Computed values

NbMnAs in P-62m, hexagonal by DFT (r2SCAN) => total magnetic moment per atom 0.31 μB per atom
EuZnH4 in Pnma, orthorhombic by DFT (r2SCAN) => hole effective mass along b 13 mₑ, c-axis hole mass mh,c 13 mₑ, hole effective mass along the a axis 13 mₑ